Compound & Case & Functional & Remark & ΔE$_{ads}$ (negative for stable adsorption) [eV] & E$_{ads}$ − E$_{ads}$(clean surface), positive if weaker [eV] \\
\hline
Mo((CH3)3CN)2(N(CH3)2)2 adsorbed on Mo(110) precovered with 4.6 CN per nm² & 1.75 nm² cell & r2SCAN+rVV10//rev-vdW-DF2 & the same calculation in rev-vdW-DF2 missed its lab check on clean surfaces; the surface itself rearranges; the layer rearranges into a higher form than its reference, and a lower one may exist & -2.52 & 2.76 \\